{"formula": "Pt₂Hf₃Se₁₀", "sg": "C2/m", "xc": "PET-MAD-S 1.6+D3(BJ) (machine-learned potential)", "shear modulus (Hill average) [GPa]": 17.97, "Young's modulus (Hill average) [GPa]": 45.20, "Poisson's ratio (Hill average)": 0.258}
{"formula": "Al₃Ga₂O₈", "sg": "C2/m", "xc": "MACE-MPA-0 (machine-learned potential)", "volume [Å³ per atom]": 10}
{"formula": "Ni₃Si₄ (010) surface", "sg": "C2/m", "case": "5.4 Å thick layer", "xc": "DFT-HSE06", "work function [eV]": 4.9}
{"formula": "ordered Cd₀.₅Zn₀.₅S", "sg": "I4̄2d", "xc": "MACE-MPA-0 (machine-learned potential)", "formation energy [eV per atom]": -0.7}
{"formula": "chalcopyrite MgSiP2", "sg": "I-42d", "case": "Ir substituting for Mg, 1 in 10", "xc": "DFT-HSE06", "theoretical gap between filled and empty levels [eV]": 0.497, "net spin moment of the cell [μB]": 1, "largest spin moment on one atom [μB]": 0.461}
{"formula": "CuIr₄La₂As₃", "sg": "P4̄m2", "case": "neutral V_As defect (4-fold site), 40-atom supercell, elemental reference states", "xc": "N12", "remark": "doubtful: it includes the strain energy of another functional's geometry", "formation energy [eV]": 3.8}
{"formula": "lanthanum titanium trioxide (001) surface", "sg": "C2/m", "case": "11.7 Å thick layer", "xc": "DFT-HSE06", "remark": "doubtful: it includes the strain energy of another functional's geometry", "surface energy [J/m²]": 1.5}
{"formula": "Ca2In2Bi3", "case": "(001) film, about 10 Å thick ({0001} on the underlying hexagonal axes), with Cd for the outermost In", "xc": "DFT-PBEsol", "density of states within about 0.2 eV of the Fermi level [states/eV per atom]": 0.603}
{"formula": "Co5Pd3", "sg": "I4/mmm", "case": "neutral Co vacancy (next to 8 Co and 4 Pd), 32-atom cell", "xc": "GAM", "density of states within about 0.4 eV of the Fermi level [states/eV per atom]": 1.186, "spin polarisation near the Fermi level [%]": -78.65, "net spin moment of the cell [μB]": 40.21, "largest spin moment on one atom [μB]": 1.999}
{"formula": "LuIrSn", "sg": "P-62m", "case": "(10-10) surface, 12.9 Å film", "xc": "DFT-r2SCAN", "remark": "doubtful", "density of states within about 0.2 eV of the Fermi level [states/eV per atom]": 0.594}
{"formula": "Al₃CoRhIr", "sg": "P4mm", "case": "Pt_Ir defect, on 1 of 4 sublattice sites", "xc": "PBEsol+DMFT", "largest lasting moment of a d shell in the paramagnet [μB]": 0.355, "largest instantaneous moment of a d shell [μB]": 1.359}
{"formula": "ordered Cd₀.₃₇₅Zn₀.₆₂₅S₀.₂₅Te₀.₇₅", "sg": "Cm", "xc": "DFT-HSE06", "theoretical widest gap near the Fermi level [eV]": 1.241, "theoretical gap between filled and empty levels [eV]": 1.241}
{"formula": "Ge₁₁C", "sg": "C2", "xc": "DFT-PBEsol", "volume [Å³ per atom]": 19}
{"formula": "SnZrTe₄ (110) surface", "sg": "Imma", "case": "8.4 Å thick layer", "xc": "DFT-HSE06", "theoretical smallest direct gap [eV]": 0.273}
{"formula": "ordered In₀.₅Ga₁.₅NAs", "sg": "Pm", "xc": "DFT-PBEsol", "density of states within about 0.4 eV of the Fermi level [states/eV per atom]": 0.110}
{"formula": "W₃Ta₂S₁₀", "sg": "Cm", "xc": "rVV10", "volume [Å³ per atom]": 19}
{"formula": "SnMnAgSe₄", "sg": "Imma", "case": "neutral Snᵢ defect, 28-atom supercell, elemental reference states", "xc": "MS-PBEl", "remark": "doubtful: it includes the strain energy of another functional's geometry", "formation energy [eV]": 0.2}
{"formula": "ordered MgSe₀.₂₅Te₀.₇₅", "sg": "Amm2", "xc": "GLLB-SC", "hole mass (harmonic mean over directions) [m_e]": 0.518}
{"formula": "SnHf₂Sb₃", "sg": "P4̄m2", "case": "neutral V_Sb defect (5-fold site), 24-atom supercell, elemental reference states", "xc": "DFT-HSE06", "remark": "doubtful: it includes the strain energy of another functional's geometry", "formation energy [eV]": 2.6}
{"formula": "C40 tungsten silicide", "case": "Bi_Si defect, on 1 of 18 sublattice sites", "xc": "DFT-HSE06", "remark": "doubtful: it includes the strain energy of another functional's geometry", "substitution energy [eV]": 5.4}
{"formula": "ordered Hf₀.₅Ti₀.₅FeIrGa", "sg": "P4̄m2", "case": "neutral Hf_Ti defect, cell size N_atoms = 32", "xc": "DFT-PBEsol", "mean outward shift of the defect site's first shell of neighbours [Å]": 0.051, "largest shift of a host atom [Å]": 0.052}
{"formula": "BiCo₂Nb₆Sb", "sg": "Pm", "xc": "DFT-HSE06", "theoretical band gap [eV]": 0.0}
{"formula": "ordered Hf₀.₅Zr₀.₅O₂", "sg": "I4₁md", "case": "Bi_Hf defect, on 1 of 4 sublattice sites", "xc": "SCAN+rVV10", "net spin moment of the cell [μB]": 1, "largest spin moment on one atom [μB]": 0.221}
{"formula": "InIr₄Sc₅", "sg": "P4/mmm", "xc": "PET-OMAD-S (machine-learned potential)", "volume [Å³ per atom]": 17}